Within r2SCAN+rVV10, the Pb(111)/ZrSe2 monolayer contact is found to have a work per unit area to rigidly separate the interface of 0.535 J/m², an interfacial spacing of 3.118 angstrom, a WF of the contact of 3.865 eV and a change in E_vac after adding the 2D layer of 1.219 eV.